Calculated properties

We ran r²SCAN on cubic In2NiPd in Fm-3m and found that its density of states within about 0.4 eV of the Fermi level is 0.414 states/eV per atom.

We ran GGA-PBEsol on Cd at the Ti position (10-fold site) in tetragonal Cu4Ti3 in I4/mmm (1/15 substitution) and found that its density of states within about 0.4 eV of the Fermi level is 0.555 states/eV per atom, its net spin moment of the cell is 0.000 μB and its largest spin moment on one atom is 0.000 μB.

When Au at the Ag position in monoclinic Ag2Pd7Sr3 in C2/m (1/6 substitution) is calculated with GGA-PBEsol, the density of states within about 0.4 eV of the Fermi level is 0.446 states/eV per atom.

When tetragonal CuEuGa3 in I4mm is calculated with GGA-PBEsol (remark: not the ground state), the density of states within about 0.4 eV of the Fermi level is 1.561 states/eV per atom, the spin polarisation near the Fermi level is 77.79 % and the largest spin moment on one atom is 6.698 μB.

When Zr at the Ta position (site 1 of 2) in hexagonal MoP3TaW in P-6m2 (1/6 substitution) is calculated with rev-vdW-DF2, the density of states within about 0.4 eV of the Fermi level is 0.425 states/eV per atom.

When a neutral Al-on-Ti antisite (site 3 of 5) in Ti5NbAl2C4 in P3m1 (48-atom cell) is calculated with GGA-PBEsol, the density of states within about 0.4 eV of the Fermi level is 0.314 states/eV per atom.

We ran GGA-PBEsol on Ni at the Fe position in tetragonal diiron boride in I4/mcm (1/16 substitution) and found that its density of states within about 0.4 eV of the Fermi level is 0.844 states/eV per atom, its spin polarisation near the Fermi level is -8.98 %, its net spin moment of the cell is 25.2 μB and its largest spin moment on one atom is 1.881 μB.

We ran r²SCAN on vanadium at the Ti position in γ-titanium aluminide in P4/mmm (1/16 substitution) and found that its density of states within about 0.4 eV of the Fermi level is 0.784 states/eV per atom.

We ran GGA-PBEsol on orthorhombic CoInLa2 in Cmcm and found that its density of states within about 0.4 eV of the Fermi level is 0.798 states/eV per atom.

When Ge substituting for C in Ta4ZnC2P in P-6m2 (1 in 8) is calculated with GGA-PBEsol, the density of states within about 0.4 eV of the Fermi level is 0.337 states/eV per atom.

We ran HSE on neutral antisite Sc on the Ba sublattice (site 1 of 2) in trigonal Ba3O9Sc2Ta in P-3m1 (simulation box of 30 atoms) and found that its density of states within about 0.4 eV of the Fermi level is 0.337 states/eV per atom.

When Sn at the Au position in A15 AuTa3 (1/16 substitution) is calculated with HSE, the density of states within about 0.4 eV of the Fermi level is 0.836 states/eV per atom.

When Cd at the Au position in cubic AuCu4La in F-43m (1/4 substitution) is calculated with v2-sregTM, the density of states within about 0.4 eV of the Fermi level is 0.444 states/eV per atom.

When P at the Se position (2-fold site) in monoclinic PtSe4Te in C2/m (1/24 substitution) is calculated with rVV10, the density of states within about 0.4 eV of the Fermi level is 0.377 states/eV per atom.

When cubic AlFe2Ge in Pm-3m is calculated with r2SCAN+rVV10, the density of states within about 0.4 eV of the Fermi level is 0.868 states/eV per atom.

When Sn substituting for Al (8-fold site) in Sc3Co2Al4 in P-6 (1 in 12) is calculated with HSE, the density of states within about 0.4 eV of the Fermi level is 0.276 states/eV per atom, the spin polarisation near the Fermi level is -5.35 %, the net spin moment of the cell is 2.649 μB and the largest spin moment on one atom is 1.270 μB.